Computed values

According to GGA-PBE, CoFe2S4 in Fd-3m has a largest local moment of 1.50 Bohr magnetons, a volume magnetization μ_0M of 0.15 T, an absolute DOS spin polarization at E_F of 12 % and a FM stabilisation energy against the most favourable competing order of -8 meV per magnetic atom.
According to r²SCAN, AgBaF6 in C2/m has a F2 release energy of 0.79 eV per molecule and a relative mass loss Δm/m_0 for the first F2 release step of 5.3 %.